- Ba2Au3Ga4Al (P-4m2): r²SCAN interband ε2 (0.5 eV) 72, interband ε2 (0.75 eV) 36, interband ε2 (1 eV) 25, interband ε2 (1.25 eV) 20, interband ε2 (1.5 eV) 21, interband ε2 (2 eV) 21
- La2YSe3 (P-3m1, #164): r2SCAN+rVV10 interband ε2 (0.5 eV) 15, interband ε2 (0.75 eV) 5.1, interband ε2 (1 eV) 2.7, interband ε2 (1.25 eV) 2.1, interband ε2 (1.5 eV) 2.1, interband ε2 (2 eV) 2.5
- La5Ir3Ga2 (I2_13, #199): r²SCAN interband ε2 (3 eV) 17, interband ε2 (5 eV) 11
- Sc2Mo2C3 (C2/m, #12): r²SCAN interband ε2 (0.5 eV) 44, interband ε2 (0.75 eV) 35, interband ε2 (1 eV) 30, interband ε2 (1.25 eV) 22, interband ε2 (1.5 eV) 21, interband ε2 (2 eV) 18
- Hf (Fm-3m, #225): r²SCAN interband ε2 (3 eV) 12, interband ε2 (5 eV) 10
- BaSn2Sb2 (R-3m): r2SCAN+rVV10 interband ε2 (3 eV) 26, interband ε2 (5 eV) 2.7
- Ta2Mn (Cmcm, #63): r²SCAN interband ε2 (3 eV) 24, interband ε2 (5 eV) 13
- Ca3Mg4In4 (Immm): r²SCAN interband ε2 (0.5 eV) 50, interband ε2 (0.75 eV) 40, interband ε2 (1 eV) 24, interband ε2 (1.25 eV) 13, interband ε2 (1.5 eV) 22, interband ε2 (2 eV) 28